Simulation summary

Compound & Case & Theory & Remark & Reaction Gibbs energy at 200 °C with all gaseous species at partial pressures of 1 bar [eV] \\
\hline
the reaction Sc(Me-amd)3(g) + 3/2 [AlH(CH3)2]2(g) → Al3Sc(s) + 3 CH3CHNCH3(g) + 3/2 C2H4(g) + 3 HCN(g) + 3 H2(g) + 3 CH4(g) & Me-amd: N,N'-dimethylacetamidinate & RPBE//rev-vdW-DF2 & this method missed its lab check, putting depositions too far uphill & -1.15 \\